We ran r2SCAN+rVV10 on one NH3 molecule on free-standing monolayer 1H-MoS2 with a vacancy of one Mo and all its six S neighbours (translocation transition state) (remark: the gas bonds to the opening on its way, and may stay there; the molecule can also react with the sheet) and found that its highest harmonic vibrational frequency of the guest (sheet fixed) is 3316 cm-1, its ω_harm of the guest (2nd highest mode, fixed sheet) is 3260 cm-1, its fixed-sheet ν̃_harm of the 3rd highest guest mode is 2542 cm-1, its harmonic frequency of the guest's 4th highest mode (frozen sheet) is 1520 cm-1, its harmonic frequency of the guest's 5th highest mode (frozen sheet) is 1505 cm-1 and its harmonic frequency of the guest's 6th highest mode (frozen sheet) is 1264 cm-1.
We ran r2SCAN+rVV10 on one Se atom on free-standing monolayer 1H-MoS2 with O in place of one S of the upper face (where it lands from above) and found that its highest harmonic vibrational frequency of the guest (sheet fixed) is 255 cm-1.
When one Cl atom on free-standing monolayer h-BN with a four-atom hole (one N and its three neighbours) whose 6 rim atoms each carry one H (where it lands) is calculated with r2SCAN+rVV10, the highest harmonic vibrational frequency of the guest (sheet fixed) is 131 cm-1 and the ω_harm of the guest (2nd highest mode, fixed sheet) is 105 cm-1.
We ran r2SCAN+rVV10 on a single F atom on freestanding graphene with a pore formed by removing one C₆ ring and replacing the 6 edge atoms with N (where it comes down on the surface) and found that its highest harmonic vibrational frequency of the guest (sheet fixed) is 526 cm-1, its ω_harm of the guest (2nd highest mode, fixed sheet) is 255 cm-1 and its fixed-sheet ν̃_harm of the 3rd highest guest mode is 248 cm-1.